Computed values

H3O⁺-promoted hydrolysis of the Si–N bond of the Si3N4 model cluster Si(NH2)F2-N(SiH3)2 in water, 3 additional explicit water molecules, 1 M etchant, associative mechanism by ωB97M-V/C-PCM//B3LYP-D4 (remark: this method missed its lab check; in ωB97M-V/SMD it lies below a neighboring minimum, so is no barrier from that side) => TS2 free energy referenced to the free reactants (H-transfer step, T = 25 °C) -3.8 kJ mol⁻¹